Se (space group Cmcm) / HLE17 / median energy of the optical transitions: 2.681 eV
trigonal Nb3KRb2O9 (space group #156), external pressure of 6 GPa / DFT-r2SCAN / median energy of the optical transitions: 6.219 eV
Mg2In2O5 (space group P63/mmc) / TASK / median energy of the optical transitions: 10.67 eV
TlCdF3 (space group Pm-3m) / DFT-PBEsol / median energy of the optical transitions: 7.542 eV
trigonal Tl2PtF6 (space group #164), [1-100] axis strained uniaxially by -1.5% / DFT-PBEsol / median energy of the optical transitions: 6.839 eV / energy relative to the unstrained cell: 0.681 meV/atom / uniaxial stress, positive in tension: -0.455 GPa
tetragonal SnAlCuSe4 (space group #82) / mBJ / median energy of the optical transitions: 5.050 eV
trigonal Mg2PbCl6 (space group #162) / LAK / median energy of the optical transitions: 9.937 eV
CaPbTe2 (space group P4/mmm) / WC / median energy of the optical transitions: 2.229 eV
triclinic Cd3GeO4 (space group #1), lattice parameters set to Hg3GeO4 values / DFT-PBEsol / median energy of the optical transitions: 4.369 eV
RbCO (space group I4/mmm) / DFT-r2SCAN / median energy of the optical transitions: 9.354 eV
orthorhombic MgCs2IBr3 (space group #71), external pressure of 1.5 GPa / MGGAC / median energy of the optical transitions: 9.906 eV
rhombohedral double perovskite TaBiBa2O6 / DFT-r2SCAN / median energy of the optical transitions: 7.088 eV
trigonal AlAgBaF6 (space group #149) / DFT-r2SCAN / median energy of the optical transitions: 14.50 eV
monoclinic Ta2Mg2O7 (space group #12) / mBJ / median energy of the optical transitions: 10.38 eV
trigonal AcLi2NaP2 (space group #164), [0001] axis strained uniaxially by -1.6% / DFT-r2SCAN / median energy of the optical transitions: 4.380 eV / energy relative to the unstrained cell: 1.680 meV/atom / uniaxial stress, positive in tension: -1.678 GPa
Li3AgLu4Se8 (space group P-3m1) / DFT-PBEsol / median energy of the optical transitions: 4.558 eV / hole mass (harmonic mean over directions): 0.308 m_e
Ca3Ga2O6 (space group I4/mmm), +2% uniaxial strain along [100], other dimensions held / TASK / median energy of the optical transitions: 10.47 eV
cubic antiperovskite Ca3GeO, external pressure of 1 GPa / r2SCAN-L / median energy of the optical transitions: 2.224 eV
Pb2GeO4 (space group I4/mmm) / DFT-PBEsol / median energy of the optical transitions: 5.630 eV
cubic Li6PO5Cl (space group #216) / DFT-r2SCAN / median energy of the optical transitions: 11.71 eV
tetragonal CuSrSeF (space group #129) / DFT-PBEsol / median energy of the optical transitions: 5.119 eV
germanium-III, +3% (100) biaxial strain / mBJ / median energy of the optical transitions: 2.388 eV
rhombohedral ZrPbLa2O6 (space group #146) / DFT-r2SCAN / median energy of the optical transitions: 7.377 eV
orthorhombic In2CuNaSe4 (space group #39) / DFT-HSE06 / median energy of the optical transitions: 4.777 eV
monoclinic Ga6InP4Sb3 (space group #8), [010] axis strained uniaxially by +1% / DFT-r2SCAN / median energy of the optical transitions: 3.805 eV / energy relative to the unstrained cell: 0.733 meV/atom / uniaxial stress, positive in tension: 1.039 GPa
hexagonal Mg3S2Se (space group #186), external pressure of 2 GPa / DFT-r2SCAN / median energy of the optical transitions: 7.505 eV
rhombohedral SrAsH (space group #160) / WC / median energy of the optical transitions: 3.712 eV
rhombohedral WY6O12 (space group #148), external pressure of 4 GPa / DFT-r2SCAN / median energy of the optical transitions: 9.211 eV
monoclinic ordered GeTe0.5S1.5 (space group #5), uniaxial [010] strain of +1%, laterally clamped / DFT-PBEsol / median energy of the optical transitions: 4.495 eV / energy relative to the unstrained cell: 0.166 meV/atom / uniaxial stress, positive in tension: 0.399 GPa
K2NiF4-type calcium orthogermanate / MS0 / median energy of the optical transitions: 9.902 eV
rhombohedral Zn3BeTeS3 (space group #160), Cm atomic arrangement with 50% mixed pairs / DFT-HSE06 / median energy of the optical transitions: 6.906 eV
monoclinic silver niobium oxide (AgNbO3) (space group #12) / rev-vdW-DF2 / median energy of the optical transitions: 5.867 eV